Formula & Space group & Method & Field gradient Vzz (Sc) [×10²¹ V/m²] & Field gradient's asymmetry (Sc) & Quadrupole coupling size (Sc) [MHz] & Highest NQR line (Sc) [MHz] \\
\hline
scandium vanadium gallium nitride Sc₂V₄Ga₃N₃ & C2/c, no. 15 & r²SCAN & 0.91 & 0.06 & 4.86 & 1.04 \\